Computed values

crystal	case	functional	remark	result
HCl-modified α-quartz SiO2(0001) (initially bare, siloxane-bridged, 0.7 HCl/nm²)	recoil ejection of Cl from the surface, T = 0 K, cell area A = 1.44 nm², E_recoil = 6.191 eV, outward and ⊥ surface, outermost Cl bound to 1 surface Si, single trajectory	r2SCAN molecular dynamics	-	net upward shift of the chlorine atom 10.3 fs into the trajectory 0.57 angstrom; net upward shift of the chlorine atom 20.8 fs into the trajectory 1.05 angstrom; net upward shift of the chlorine atom 34.3 fs into the trajectory 1.53 angstrom; net upward shift of the chlorine atom 52.3 fs into the trajectory 2.01 angstrom; net upward shift of the chlorine atom 76.3 fs into the trajectory 2.52 angstrom; net upward shift of the chlorine atom 104.8 fs into the trajectory 3.01 angstrom
rearranged form of bare monoclinic HfO2(001), then modified (O replaced by 2 Cl: 2.8 per nm²)	recoil ejection of Cl from the surface, kick along the outward normal to the Cl atom, which has 3 Cl-Hf bonds to the surface and lies 2.26 Å below the highest atom, 1.06 nm² cell at 0 K, one trajectory after a recoil of 7.568 eV	r2SCAN molecular dynamics	-	net upward shift of the chlorine atom 8.37 fs into the trajectory 0.53 angstrom; net upward shift of the chlorine atom 17.2 fs into the trajectory 1.07 angstrom; net upward shift of the chlorine atom 25.15 fs into the trajectory 1.52 angstrom; net upward shift of the chlorine atom 35.73 fs into the trajectory 2.05 angstrom; net upward shift of the chlorine atom 47.66 fs into the trajectory 2.58 angstrom; net upward shift of the chlorine atom 58.66 fs into the trajectory 3.02 angstrom
pristine Mo(100) after an uptake of 2.5 Cl atoms nm⁻²	recoil ejection of Cl from the surface, single recoil event of 4.989 eV, outermost Cl knocked outward at 0° to the surface normal, 2 Cl-Mo bonds to the substrate, 0.79 nm² supercell at 0 K	r2SCAN molecular dynamics	the fragment may still share charge with the slab where its flight was stopped	net upward shift of the chlorine atom 10.13 fs into the trajectory 0.51 angstrom; net upward shift of the chlorine atom 22.11 fs into the trajectory 1.05 angstrom; net upward shift of the chlorine atom 36.32 fs into the trajectory 1.58 angstrom; net upward shift of the chlorine atom 50.33 fs into the trajectory 2.02 angstrom; net upward shift of the chlorine atom 70.07 fs into the trajectory 2.55 angstrom